Calculated properties

LiCuAg₆O₄ (lithium copper silver oxide) (space group #5), ε_biax = -1% in the (010) plane; MACE-MPA-0+D3(BJ) (machine-learned potential) (remark: doubtful); energy relative to the unstrained structure 0.811 meV/atom; mean in-plane normal stress in the tension-positive convention -0.922 GPa